ML SnS2/ML Al2Se3 vdW heterostructure (Al2Se3 in the polar α-In2Se3 phase), 1×1 on 1×1 supercell, polar layer strained to match, on reversing its polarization from pointing away from SnS2 to pointing toward it | rev-vdW-DF2 (remark: not checked against measurements; rough, as the gap is nearly or fully closed) | change in the electrostatic potential step (vacuum above minus below) 2.845 V | change in the valence band offset (SnS2's edge minus the polar layer's) -1.062 eV | change in the conduction band offset (SnS2's edge minus the polar layer's) -1.129 eV | change in the mean electrostatic potential at SnS2's atoms relative to the polar layer's 1.093 V
amorphous In-Ga-Zn-O (In:Ga:Zn = 1:1:4), Zn atom (bonded to 4 O; 3.74 Å from the defect) at an O vacancy with one H 3.4 Å away (charge -1; as H on metal; the missing O was bonded to 1 Ga and 2 Zn; the metals nearest to the vacant site are Zn at 1.6 Å, Zn at 1.7 Å, Zn at 2.1 Å, Zn at 2.2 Å and Zn at 3.3 Å) | LAK on r2SCAN geometries (remark: such values missed their lab check; a learned potential made the glass; it may ionize in a larger cell; metals trap two of the electrons, and in HSE06 such forms are almost never as stable as charge +1; includes a lasting rearrangement of the glass) | quadrupole coupling C_Q of ⁶⁷Zn -22.5 MHz
ferroelectric LiNbO3 (R3c), Ir on Nb's site | G0W0 from r2SCAN + r2SCAN relaxation energies (remark: spin-orbit coupling matters here, and is left out; less sure for a partly filled d or f shell; the host's gap is unsure; not converged with the cell's size; not checked against measurements) | transition level above valence band (-1/-2) 3.11 eV
Ge-H cleavage, GeH2(SiH3)-H cluster for SiGe, HF with H3O⁺, aqueous, microsolvated by 3 additional H2O, c(preassociated etchant) = 1 mol/L, direct path without an adduct | PBE0-D3(BJ)/SMD//B3LYP-D4 (remark: this method missed its lab check) | Gibbs energy of the reactant complex relative to the separated reactants (25 °C) 29.3 kJ/mol | Gibbs energy of the transition state relative to the separated reactants (Ge-F forms, Ge-H breaks and 3 H transfers, 25 °C) 130.8 kJ/mol | Gibbs energy of the product complex relative to the separated reactants (25 °C) 25.4 kJ/mol
rock-salt PbSe (Fm-3m), Ge incorporated on the Pb sublattice (Ge_Pb), using elemental reference phases for the atomic chemical potentials | rev-vdW-DF2 with HSE06 band edges (remark: not checked against measurements) | formation energy with Fermi level in mid gap 0.81 eV | most stable charge with Fermi level in mid gap 0.00 e
amorphous In-Ga-Zn-O (In:Ga:Zn = 1:3:2), O atom (bonded to 2 Ga and 2 Zn; to 2 Ga and 1 Zn without the defect; 3.23 Å from the defect) at an O vacancy holding two H (charge 0; as two H on metals; the missing O was bonded to 1 Ga and 3 Zn; nearest metals Zn at 1.7 Å, Zn at 2.0 Å, Ga at 2.3 Å, Zn at 2.9 Å and Ga at 3.2 Å) | HSE06 on r2SCAN geometries (remark: such values missed their lab check; a learned potential made the glass) | quadrupole coupling C_Q of ¹⁷O 3.76 MHz
clean Mo(110), one impact of a neutral 50 eV Ar atom, incidence angle 75° from the surface normal, impact parameters 1.79 and 1.24 Å to two top-layer Mo atoms, slab at 0 K | r2SCAN molecular dynamics (remark: the error in the total energy is over a tenth of the energy lost; one trajectory, not a mean) | kinetic energy of the reflected Ar 48.77 eV | share of its energy that the reflected Ar keeps 97.5 %
aqueous [Cd(HSO4)(H2O)5]⁺, octahedral, singlet, ligand bound by 1 sulfuryl O, protonated at sulfuryl O; ligand, in any protonation state: sulfate | B3LYP-D4/C-PCM with no outer waters | O-H bond length of the most positive H 0.973 Å | zero-point energy 393.9 kJ/mol | coordination number of Cd 6
the gas-phase addition RuO4 + HF → RuO3(OH)F | ωB97X-D3(BJ) | activation entropy at 298 K and 1 bar (from separated reactants, singlet path) -129.1 J/(mol K) | zero-point contribution to the activation enthalpy (from separated reactants, singlet path) 1.9 kJ/mol
clean Ru(0001), band of the antisymmetric C-H stretch of CH2 bonded to N and Ru (one mode per cell) at the reacting site after the step NMe2* → MeN=CH2* + H* (earlier: NMe2 is adsorbed alone), slab model with a cell area of 1.0 nm² | r2SCAN+rVV10 (remark: the product may have lower forms) | mean length of the stretching bonds 1.100 Å | Cartesian force constant between the bond's two atoms (along the bond) 27.9 eV/Å²
amorphous In-Ga-Zn-O (In:Ga:Zn = 2:1:1), O atom (bonded to 3 In and 1 Ga; 2.60 Å from the defect) at an O vacancy holding two H (charge 0; as two H on metals; the missing O was bonded to 1 In, 2 Ga and 1 Zn; nearest metals Ga at 1.7 Å, Zn at 1.8 Å, In at 2.2 Å, Ga at 3.1 Å and In at 3.7 Å) | r2SCAN (remark: such values missed their lab check; a learned potential made the glass; the sign means little, as η is near 1) | quadrupole coupling C_Q of ¹⁷O 1.65 MHz | field-gradient asymmetry η 0.90
Cp adsorbed on Si-terminated NiSi2(111) precovered with 5.2 CH3 per nm², 1.15 nm² cell | rev-vdW-DF2 (remark: this method missed its lab check on clean surfaces) | formation energy (against CH4(g) and H2(g)) 5.79 eV | change in adsorption energy from the clean surface (positive if weaker) 0.61 eV
gaseous P(NMe2)3, name: tris(dimethylamino)phosphine | G0W0@ωB97X-D3(BJ)//ωB97X-D3(BJ) | binding energy of occupied level 7 (counted from the highest, with levels of like energy grouped) 12.9 eV | binding energy of occupied level 8 (counted from the highest, with levels of like energy grouped) 13.2 eV | binding energy of occupied level 9 (counted from the highest, with levels of like energy grouped) 13.7 eV | binding energy of occupied level 10 (counted from the highest, with levels of like energy grouped) 14.1 eV | binding energy of occupied level 11 (counted from the highest, with levels of like energy grouped) 14.5 eV | binding energy of occupied level 12 (counted from the highest, with levels of like energy grouped) 14.8 eV
rhombohedral YOF (R-3m), K on Y's site | G0W0 from r2SCAN + r2SCAN relaxation energies (remark: the host's gap may be too narrow; the carriers probably lie mostly on the host's atoms; not converged with the cell's size; not checked against measurements) | transition level above valence band (+1/-1) 1.58 eV | transition level above valence band (-1/-2) 1.53 eV
MgO, Cu incorporated on the Mg sublattice (Cu_Mg), neutral charge state, 1 unpaired electron, defect concentration 1 × 10²⁰ cm⁻³ | HSE06 (partly with r2SCAN force constants) + T-matrix and Boltzmann transport (remark: the same calculation in r2SCAN missed its lab check; leaves out scattering by the defect's spin or reorientation; from a small supercell, whose images affect the defect strongly) | reduction of the lattice thermal conductivity at 300 K 24 % | added thermal resistivity at 300 K 5.6 m K/kW
three-step CpNiNO/NH3/H2 thermal ALD process for Ni on a Ni(111) surface, doses: 10 Pa for 2 s then 100 Pa for 10 s then 100 Pa for 10 s, with 5 s purges | a mean-field microkinetic model on r2SCAN+rVV10//rev-vdW-DF2 (worse than guessing on published processes) (remark: this model missed its lab check; the model has no sink for the precursor's carbon, so any that stays limits growth; self-limited growth, with solid C favoured) | net Ni growth per cycle (200 °C) 1.6 atoms/nm²
amorphous Ga-Zn mixed oxide with a molar Ga-to-Zn ratio of 2:1, O atom (bonded to 2 Ga and 1 Zn; 3.82 Å from the defect) at an O vacancy holding one H (charge -1; as H on metal; the missing O was bonded to 3 Ga; nearest metals Ga at 1.7 Å, Ga at 1.8 Å, Ga at 2.2 Å, Zn at 2.9 Å and Ga at 3.1 Å) | r2SCAN (remark: not checked against measurements; a learned potential made the glass; metals trap two of the electrons; without the cell's charged background, about 0.2 eV higher per unit of positive charge; with the core hole its sign may differ) | initial-state O 1s binding-energy shift (relative to its element's mean in the defect-free film) -0.10 eV | initial-state O 1s binding-energy shift (relative to the same atom without the defect) -0.06 eV
amorphous In-Ga mixed oxide with a molar In-to-Ga ratio of 1:2, Ga atom (bonded to 4 O; 3.13 Å from the defect) at an O vacancy holding one H (charge +1; as H on metal; the missing O was bonded to 3 Ga; nearest metals Ga at 1.6 Å, Ga at 2.8 Å, Ga at 2.9 Å, In at 3.1 Å and Ga at 3.5 Å) | LAK on r2SCAN geometries (remark: such values missed their lab check; a learned potential made the glass; the sign means little, as η is near 1) | quadrupole coupling C_Q of ⁷¹Ga -17.4 MHz
beta-Ga2O3 (C2/m), In–Ga complex (In_Ga–Ga_i), global-minimum configuration found for each charge state | r2SCAN (remark: not checked against measurements) | relaxation volume (charge +3, Fermi level at the valence band top) 18.8 Å³ | relaxation volume (charge +3, Fermi level at the conduction band bottom) 40.4 Å³ | slope of the formation energy with tensile biaxial strain in the (001) plane (charge +3, Fermi level at the valence band top) -177 meV/% | slope of the formation energy with tensile strain under uniaxial stress along [100] (charge +3, Fermi level at the valence band top) -71 meV/%
cubic TaC (Fm-3m), isolated 0.89 nm thick (100) slab, conduction along [011] at 300 K, 4 atomic planes thick | r2SCAN (remark: not checked against measurements) | ballistic conductance per width 11.6 G₀/nm | ballistic conductance per cross-sectional area 1.01 ×10¹⁵ S/m² | ratio to the bulk's ballistic conductance per area 0.937 | ratio to the bulk's conductivity (at the same constant relaxation time) 0.825
a free-standing (101) film of 6 cation layers cut from tetragonal (P42/nmc) ZrO2, indexed on a 3.6 × 3.6 × 5.2 Å cell, with 2 H2O taken up on each face, doped with 2 N for O and 1 O vacancy per 45 Å² cell, dopants in the middle layers | r2SCAN+rVV10 (remark: not checked against measurements) | mean change on doping in the bond vectors of cation layer 1 (counted from the surface, mean of both faces) 0.06 Å | mean change on doping in the bond vectors of cation layer 2 (counted from the surface, mean of both faces) 0.11 Å | mean change on doping in the bond vectors of cation layer 3 (counted from the surface, mean of both faces) 0.33 Å
wurtzite CdS (P6₃mc) with an Al-for-Cd substitution of 6.25%, 1.2×10²¹ per cm³, periodic dopant array, charge state q = 0, cell fixed to the undoped r2SCAN+rVV10 lattice, no SOC | r2SCAN (remark: the same calculation in HSE06 missed its lab check) | optical effective mass along c (undoped host with as many electrons in rigid bands) 0.487 m_e | optical effective mass perpendicular to c (undoped host with as many electrons in rigid bands) 0.519 m_e
reaction of adsorbed MoBr4 with adsorbed SiI3 to adsorbed MoBr3 and adsorbed SiBrI3 on Mo/Si-terminated tetragonal MoSi2(110) | rev-vdW-DF2 | Mo-Br distance in the transition state (breaking bond) 3.57 Å | Br-Si distance in the transition state (forming bond) 2.73 Å | magnitude of the transition state's imaginary frequency (rigid slab) 52 cm-1 | net Bader charge on the adsorbate in the transition state -1.37 e | zero-point correction to the forward barrier -0.01 eV
clean TiN(100) surface, ordered monolayer of the phosphonic acid C18H39O3P (R-PO(OH)2 → RPO3H* + ½ H2, R = octadecyl), coverage 4.48 molecules nm⁻², 2 per surface cell | BEEF-vdW on rev-vdW-DF2 geometries (remark: this kind of calculation missed its lab check; such changes were mostly too negative) | change in work function on coating 0.51 eV
hexagonal La2O3, Hf–H complex (Hf_La–H_i), charge -1, spin 1/2, about Cs symmetry, nucleus: La with 7 O at 2.36 to 2.84 Å, 3.86 Å from the atom with the most spin | r2SCAN on HSE06 geometries (remark: a lower, rearranged state exists; the cell is far too small for this state) | net spin on the atom (in its Voronoi cell) 0.063 electrons
(CH3)3SiCl adsorbed on bare Cu(110), coverage 0.93 × 10¹⁴ cm⁻², molecular state | rev-vdW-DF2 | shortest bond from adsorbate Cl to surface Cu 2.46 Å
shorted VN/PbTiO3/VN ferroelectric capacitor (tetragonal P4mm film, all layers (001)-oriented), 16 cation planes, TiO2-terminated bottom and PbO-terminated top, rock-salt VN electrodes strained to the film, abrupt single-domain model | r2SCAN+rVV10 (remark: not checked against measurements) | lower principal strain of the electrode to fit the film (positive if tensile) -5.3 % | higher principal strain of the electrode to fit the film (positive if tensile) -5.3 %
amorphous In-Ga-Zn-O (In:Ga:Zn = 5:1:6), O atom (bonded to 1 In and 2 Zn; 2.90 Å from the defect) at an O vacancy with one H 2.4 Å away (charge -1; as H on metal; the missing O was bonded to 1 In and 2 Zn; the metals nearest to the vacant site are Zn at 1.5 Å, Zn at 1.6 Å, In at 2.4 Å, Zn at 2.8 Å and Zn at 2.9 Å) | r2SCAN (remark: not checked against measurements; a learned potential made the glass; it may ionize in a larger cell; metals trap two of the electrons, and in HSE06 such forms are almost never as stable as charge +1; without the cell's charged background, about 0.2 eV higher per unit of positive charge; with the core hole its sign may differ) | initial-state O 1s binding-energy shift (relative to its element's mean in the defect-free film) -0.36 eV | initial-state O 1s binding-energy shift (relative to the same atom without the defect) -0.04 eV
wet-etch step in which aqueous NH2OH, reacting through its O, breaks the Zr-O bond of Zr(OH)3-OZr(OH)3 (cluster model for ZrO2), 1 M etchant, 3 more waters treated explicitly, bond from the metal to the incoming group forms first | ωB97M-V/C-PCM//B3LYP-D4 (remark: this method missed its lab check; in ωB97M-V/SMD it lies below a neighboring minimum, so is no barrier from that side; includes the metal's uptake of water; the metal may hold too few waters; forms with a further bridge, which can be much lower, were left out) | Gibbs energy of the first transition state relative to the separated reactants (Zr-O forms and H transfer, 25 °C) -92.0 kJ/mol
α-cristobalite SiO2(101) surface with 4.9 single silanol groups/nm², reaction O-SiH3* + glycol → O-SiH2(OCH2CH2OH)* + H2 (co-reactant's ligand exchange; following O-H* + SiH3(NiPr2) → O-SiH3* + HNiPr2; the grafted Si is bonded to one O of the surface), computational cell spanning 1.63 nm^2 | r2SCAN+rVV10 | zero-point correction to the activation barrier (from the adsorbed state) -0.17 eV | zero-point correction to the transition-state energy (relative to the separated reactants) -0.08 eV | zero-point correction to the adsorption energy before reaction 0.09 eV | zero-point correction to the reaction energy (from the separated reactants to the separated products) -0.16 eV
AlF2I adsorbed on Al-terminated Ni2Al3(10-11) | rev-vdW-DF2 | zero-point energy change on adsorption 0.01 eV | net Bader charge on the adsorbate -1.31 e | work function change on adsorption (one adsorbate per 1.21 nm²) 0.76 eV | highest harmonic wavenumber of the adsorbate 796 cm-1
gaseous 2,3-dimethyl-1,3-butadiene (dmbd), C atom (bonded to 2 H and C; one of 2 alike), isolated molecule | CCSD(T) with a fixed core hole on r2SCAN+rVV10 geometries | core-level C 1s binding-energy shift (relative to C bonded to 4 H in gaseous CH4) -1.01 eV